First-principles data

Calculations on La2Ni2O3N (Fmmm) with r2SCAN+rVV10 (remark: doubtful: the cell and its end members may not have kept one structure) yield a mixing energy relative to LaNiO2 and LaNiN2 in the P4/mmm structure of -41.38 meV atom⁻¹.